First-principles data

The (010) facet of Cs2P2S6 (Immm) was studied in r²SCAN, where its surface energy σ equals 0.14 J/m².
Within r²SCAN, the (10-11) facet of Cu3Co4Ti4Mg3Sb7 (R3) (spin-paired calculation) is found to have a surface energy σ of 1.33 J/m².
Within r²SCAN+rVV10, the (11-3) surface of Na3ScF6 (P21/c) is found to have a surface energy σ of 0.60 J/m².
The (010) facet of Ga4Co2MgGe (P2) (spin-paired calculation) was studied in r²SCAN+rVV10, where its surface energy σ equals 1.36 J/m².
Within r²SCAN+rVV10, the (110) facet of SO2F2 (Fmm2) is found to have a surface energy σ of 0.12 J/m².
The (111) facet of IrTiGe (F-43m) was studied in r²SCAN, where its surface energy σ equals 1.53 J/m².
Within r²SCAN, the (110) facet of B2 BeNi is found to have a surface energy σ of 2.54 J/m².
The (211) surface of Mg3B2N4 (I213) was studied in r²SCAN, where its surface energy σ equals 1.33 J/m².
Within r²SCAN+rVV10, the (100) facet of MoHgTl6P8O16F16 (C2/m) is found to have a surface energy σ of 0.12 J/m².
The (10-10) facet of NiWP8 (P-31c) (spin-paired calculation) was studied in r²SCAN, where its surface energy σ equals 1.19 J/m².
The (011) facet of BeSr2Sb2 (Pmmn) was studied in r²SCAN+rVV10, where its surface energy σ equals 0.58 J/m².
The (111) facet of Cu3AsS4 (I-42m) was studied in r²SCAN, where its surface energy σ equals 0.38 J/m².
Within r²SCAN, the (201) facet of MgBaSe2 (Pnma) is found to have a surface energy σ of 0.50 J/m².
The (100) facet of Sn4Cu4Ti3 (I-42m) was studied in r²SCAN, where its surface energy σ equals 1.42 J/m².
The (01-15) surface of Th3PaC4 (R-3m) was studied in r²SCAN+rVV10, where its surface energy σ equals 1.49 J/m².
Within r²SCAN, the (120) surface of Ti2CuZnGe2 (Pmn21) is found to have a surface energy σ of 1.24 J/m².
The (103) surface of LaSc2TlN (P4/mmm) was studied in r²SCAN, where its surface energy σ equals 0.99 J/m².
Within r²SCAN, the (20-21) surface of MoP (P-6m2) is found to have a surface energy σ of 2.26 J/m².
Within r²SCAN+rVV10, the (110) surface of Tl3CdICl4 (C2/m) is found to have a surface energy σ of 0.28 J/m².
The (20-1) facet of Ta3ZrN6 (P21/m) was studied in r²SCAN, where its surface energy σ equals 1.41 J/m².
Within r²SCAN, the (10-14) facet of InCu5Gd (R-3m) is found to have a surface energy σ of 1.47 J/m².
Within r²SCAN, the (20-1) facet of Sn7Al16HgO32 (Pm) (remark: may be polar) is found to have a surface energy σ of 1.18 J/m².
The (11-20) surface of Na2Ba3Ca5B6N12 (R-3m) was studied in r²SCAN (remark: may be polar), where its surface energy σ equals 1.09 J/m².
The (10-11) facet of Ti5Si3N (P63/mcm) was studied in r²SCAN, where its surface energy σ equals 2.24 J/m².
The (0001) facet of PbTi4C3 (R-3m) was studied in r²SCAN, where its surface energy σ equals 1.29 J/m².
The (201) facet of Ga5Os2Si (C2/m) was studied in r²SCAN, where its surface energy σ equals 1.06 J/m².
The (11-26) facet of Zn3B2O6 (R-3c) was studied in r²SCAN, where its surface energy σ equals 0.41 J/m².
The (201) surface of Ni2Pt8Cu3Zn2Al (P4/mmm) was studied in r²SCAN, where its surface energy σ equals 1.89 J/m².
Within r²SCAN, the (010) facet of Co2SiP (P21/c) (spin-paired calculation) (remark: perhaps lowered by a distortion) is found to have a surface energy σ of 1.92 J/m².
The (001) facet of SnTa12Se3 (P4mm) was studied in r²SCAN+rVV10, where its surface energy σ equals 0.34 J/m².
Within r²SCAN, the (11-23) facet of Al5Ni8Mn7 (R3m) is found to have a surface energy σ of 1.93 J/m².
Within r²SCAN, the (13-2) facet of Hg4Ag2Hf6N3 (C2/m) is found to have a surface energy σ of 1.32 J/m².